amorphous Si4O5N2, reaction Si-N + H2O → Si-OH + H-N of one molecule with one Si-N bond, at one 1.76 Å bond picked as typical, with the attacked Si bonded to 3 O and 1 N, and the leaving N to 3 Si at angles of 111° and 119° to the bond by r²SCAN on r²SCAN+rVV10 geometries (remark: the same calculation in r2SCAN+rVV10 missed its lab check on reaction energies; a learned potential made the glass) => energy of reaction from the separated gas molecule and glass, negative when energetically favored 0.59 eV
the reaction Ti(C2H4)F3* → TiF3* + C2H4* on Al-terminated Al3Ti(110) by rev-vdW-DF2 (remark: this method puts whole depositions too far uphill) => energy of reaction with all species adsorbed separately 0.71 eV
SiClF* dissociation to SiCl* + F* on Si-terminated IrSi(011) (cell axes ordered b < a < c) by rev-vdW-DF2 (remark: not checked against measurements) => energy of reaction with all species adsorbed separately 0.06 eV
the reaction cyclo[C(CH2CH3)(SiH2)CHCHCHCH]* → cyclo[C(CH2CH3)(SiH)CHCHCHCH]* + H* on Ru/Si-terminated CsCl-type RuSi(110) by rev-vdW-DF2 (remark: not checked against measurements) => energy of reaction with all species adsorbed separately 0.18 eV
transfer of one bromine atom from adsorbed MoNBr2 to the Mo/N-terminated β-Mo2N(001) surface to leave adsorbed MoNBr by RPBE//rev-vdW-DF2 (remark: this method puts whole depositions too far uphill) => energy of reaction with all species adsorbed separately -0.32 eV
splitting of surface-bound C2H4 into 2 surface-bound CH2 fragments on silicon-terminated Mo5Si3(110) by RPBE//rev-vdW-DF2 (remark: not checked against measurements) => energy of reaction with all species adsorbed separately 0.33 eV
reaction Ti(N(CH3)2)2Cl2* + SiI3* → Ti(N(CH3)2)2Cl* + SiClI3* on Si-terminated C54-TiSi2(111) by optB88-vdW//rev-vdW-DF2 (remark: this method puts whole depositions too far uphill) => energy of reaction with all species adsorbed separately 1.45 eV
step Ta(C2H5)F4* + H* → TaF4* + C2H6* on Al3Ta(110) with Al termination by RPBE//rev-vdW-DF2 (remark: this method puts whole depositions too far uphill) => energy of reaction with all species adsorbed separately -1.09 eV